We ran r2SCAN+rVV10 on H2 adsorbed on methylated amorphous SiO2 (a model of SiOCH), with 2.8 Si-CH3 and 1.4 OH per nm², carrying the product of O-H* + Ru(EtCp)(dmpd) → O-Ru(EtCp)* + Hdmpd (1.45 nm² surface unit cell) (remark: one patch of a glass that a learned potential made; the precursor's own reaction is doubtful; the slab may have a lower form) and found that its change in the cell's dipole moment on adsorption (positive if its positive end points outward) is 0.06 e Å, its zero-point correction to the adsorption energy, ΔE_ZPE is 0.15 eV and its ΔS_ads (harmonic, 250 °C, 1 bar) is -121 J/(mol K).
We ran r2SCAN+rVV10 on octylphosphonic acid adsorbed on clean W(110) surface (1.48 nm² surface unit cell) (remark: crowded by its periodic images) and found that its change in the cell's dipole moment on adsorption (positive if its positive end points outward) is 0.84 e Å, its change in work function upon adsorption is -1.02 eV, its zero-point correction to the adsorption energy, ΔE_ZPE is -0.05 eV and its ΔS_ads (harmonic, 250 °C, 1 bar) is -248 J/(mol K).
We ran r2SCAN+rVV10 on butanal adsorbed on clean Mo(110) surface (1.12 nm² surface unit cell) and found that its change in the cell's dipole moment on adsorption (positive if its positive end points outward) is 0.37 e Å, its change in work function upon adsorption is -0.62 eV, its zero-point correction to the adsorption energy, ΔE_ZPE is -0.03 eV and its ΔS_ads (harmonic, 250 °C, 1 bar) is -200 J/(mol K).
We ran r2SCAN+rVV10 on methoxo(methyl)bis(methylcyclopentadienyl)hafnium adsorbed on amorphous Al2O3 surface with an OH density of 7.2 nm⁻² (2.22 nm² surface unit cell) (remark: includes a rearrangement of the surface; one patch of a glass that a learned potential made; the slab has a lower form) and found that its change in the cell's dipole moment on adsorption (positive if its positive end points outward) is 0.35 e Å, its zero-point correction to the adsorption energy, ΔE_ZPE is 0.17 eV and its ΔS_ads (harmonic, 250 °C, 1 bar) is -284 J/(mol K).
We ran r2SCAN+rVV10 on butylamine adsorbed on amorphous Si3N4 with 4.3 NH2 and 4.3 NH per nm² (1.16 nm² cell) (remark: one patch of a glass that a learned potential made; the slab has a lower form) and found that its change in the cell's dipole moment on adsorption (positive if its positive end points outward) is 0.19 e Å, its zero-point correction to the adsorption energy, ΔE_ZPE is 0.11 eV and its ΔS_ads (harmonic, 250 °C, 1 bar) is -195 J/(mol K).